DFT results

Formula, Symmetry, Case, Functional, Remark, Result
Hg₂SiS₄, I4̄, "neutral sulfur vacancy defect (VS), 35-atom cell, from the pure elements", hybrid DFT (HSE06), doubtful: it includes the strain energy of another functional's geometry, defect formation energy 1.71 eV
PtSeTe, P3m1, "neutral tellurium vacancy defect (VTe) (site 1 of 5), 45-atom cell, from the pure elements", rVV10, -, defect formation energy 1.67 eV
tetragonal strontium hafnium oxide, -, "magnesium incorporated on the hafnium sublattice (MgHf), 1 in 8", PET-OMat-S (machine-learned potential), -, substitutional energy 7.41 eV
AgAt (silver astatide), F4̄3m, "(110)-oriented surface, 9.4 Å film", DFT-PBEsol, -, valence band maximum below the vacuum level 5.20 eV
intermetallic Y₂ZnAl₃, Fmmm, "neutral yttrium vacancy defect (VY) (next to 8 Al, 2 Y and 4 Zn), 36-atom cell, from the pure elements", AM05, doubtful: it includes the strain energy of another functional's geometry, defect formation energy 3.59 eV
Sn₃S₂Se₄, -, "neutral tin on the selenium site (SnSe) (site 2 of 2) in a sheet, 27-atom cell", DFT (LDA), doubtful, E_vac − E_CBM 5.05 eV
Ga₆InP₂As₅, Imm2, "neutral interstitial copper (Cuᵢ), 28-atom cell, from the pure elements", optB88-vdW, doubtful: it includes the strain energy of another functional's geometry, defect formation energy 2.12 eV
Rb2Tl4TaNbSe8, P-42m, -, hybrid DFT (HSE06), -, calculated VBM–CBM gap 2.82 eV
intermetallic Sc₂Ru₃In(100) surface, Cmmm, 4.4 Å film, hybrid DFT (HSE06), -, density of states within about 0.2 eV of the Fermi energy 0.905 states/eV per atom
intermetallic Ti₅MoMn₆(001) surface, Immm, 12.5 Å film, DFT (r2SCAN), doubtful, E_surf 1.81 J/m²
intermetallic Fe₂Co₃, P3m1, -, hybrid DFT (HSE06), -, density of states within about 0.4 eV of the Fermi energy 0.465 states/eV per atom; spin polarization around the Fermi energy -51.17 %; largest on-site spin moment 3.261 μB
intermetallic CaAu₁₀Ag₂, P1̄, "magnesium incorporated on the silver sublattice (MgAg), 1 in 4", DFT (r2SCAN), -, density of states within about 0.4 eV of the Fermi energy 0.253 states/eV per atom
Zr4Ru, I4/m, -, PET-OMAD-S (machine-learned potential), -, mean atomic volume 19.9 Å^3/atom
Al₄InAsP₄, Imm2, -, DFT (r2SCAN), -, mean atomic volume 21.9 Å^3/atom
intermetallic Nb₅Al(010) surface, Cmmm, 13.6 Å film, BEEF-vdW, -, density of states within about 0.2 eV of the Fermi energy 1.055 states/eV per atom
titanium zinc germanide (Ti₂ZnGe₃), Amm2, "(010)-oriented surface, 3.7 Å film", DFT (r2SCAN), -, work function Φ 4.40 eV
NiAuIn2, P-3m1, "(11-20) surface, 4.2 Å film", DFT-PBEsol, -, E_surf 1.04 J/m²
Na₂CsH₂F(010) surface, Immm, 6.9 Å film, hybrid DFT (HSE06), -, E_surf 0.21 J/m²
calcium aluminum silicide (Ca₂Al₃Si₄), P2₁, "lanthanum incorporated on the calcium sublattice (LaCa) (site 1 of 2), 1 in 8", hybrid DFT (HSE06), -, density of states within about 0.4 eV of the Fermi energy 0.299 states/eV per atom
cadmium mercury sulfide (CdHg₃S₄), I4̄2m, "indium incorporated on the cadmium sublattice (InCd), 1 in 4", hybrid DFT (HSE06), -, calculated largest E_g near the Fermi energy 0.638 eV; calculated electronic gap between occupied and empty levels 0.000 eV
intermetallic BaPtBi, P6̄m2, "lanthanum incorporated on the barium sublattice (LaBa), 1 in 8", r²SCAN+SOC, doubtful: it includes the strain energy of another functional's geometry, substitutional energy -0.29 eV
intermetallic TiMo₃(110) surface, Fm3̄m, 11.0 Å film, SCAN+rVV10, doubtful: it includes the strain energy of another functional's geometry, E_surf 2.95 J/m²
magnesium cadmium sulfide (MgCdS₂), P4̄m2, "(100)-oriented surface, 18.3 Å film", DFT (r2SCAN), -, valence band maximum below the vacuum level 6.35 eV
thortveitite-type indium digermanate, -, "zirconium incorporated on the indium sublattice (ZrIn), 1 in 6", DFT (r2SCAN), -, a 6.867 Å; b lattice parameter 8.761 Å; c-axis length 4.968 Å; mean distance between the dopant and its 6 nearest neighbours 2.095 Å; atomic volume change ΔΩ/Ω_0 1.711 %
Ga₃InTe₂Se₂, Cm, -, MS0, doubtful: it includes the strain energy of another functional's geometry, formation enthalpy -0.40 eV/atom
Ag2AuVSe4, P-42m, -, hybrid DFT (HSE06), doubtful: two programs disagree under PBEsol, mean atomic volume 29.5 Å^3/atom
manganese indium tin oxide (MnIn₂SnO₆), R3, "neutral interstitial hydrogen (Hᵢ), 40-atom cell", PBEsol+DMFT, -, largest screened d-shell local moment in the paramagnetic phase 4.838 μB; largest instantaneous d-shell moment m_inst 4.855 μB
BiLa₄AsSe₂, P2/m, "neutral lanthanum self-interstitial (Laᵢ), 32-atom cell, from the pure elements", DFT-PBEsol, -, defect formation energy 3.26 eV
Ga₁₂Te₅SeS₄, P2/m, -, MACE-MPA-0 (machine-learned potential), -, frequency of the highest optical mode at Γ in the computed cell 160.2 cm^-1; ΔE_mix vs. R3̄m Ga₆Se₃S₂ and R3̄m Ga₆Te₃S₂ 2.018 meV/atom
GaAl₂B₃N₆, P31m, -, DFT (LDA), -, formation enthalpy -1.16 eV/atom
BiAsSe₃, R3m, "isolated sheet, 1 layer", hybrid DFT (HSE06), -, E_vac − E_CBM 4.85 eV
intermetallic NbMo₇, R3̄m, "neutral interstitial boron (Bᵢ), 32-atom cell, Nb-rich", hybrid DFT (HSE06), doubtful: it includes the strain energy of another functional's geometry, defect formation energy 1.40 eV